Simulation summary

Crystal	Case	Theory	Remark	Result
vacuum-separated ZrO2 (-111) slab containing 8 cation layers and constructed from the monoclinic structure (space group P21/c)	clean slab	r²SCAN+rVV10	not checked against measurements; the k-mesh can miss a band edge	electron affinity from the bulk CBM, averaged over both surfaces 3.02 eV
HfO2 (amorphous)	reaction Hf-O + H2 → Hf-H + H-O of one molecule with one Hf-O bond, one representative bond, d(Hf–O) = 2.2 Å, forming ∠Hf–O–Hf = 103° and 144°, attacked Hf bound to 8 O, leaving O to 3 Hf	transition-state theory on r²SCAN+rVV10	not checked against measurements; a learned potential made the glass; other bonds change too; the search is unsure in glasses with a metal; rough, as the saddle's unstable mode wasn't resolved; the attacked bond doesn't fully break; a higher saddle may lie on the way; no tunnelling or back reaction	log10 of the reaction rate per bond in s⁻¹ at 400 °C, in equilibrium with the gas at 1 bar -14.6; log10 of the reaction rate per bond in s⁻¹ at 900 °C, in equilibrium with the gas at 1 bar -6.0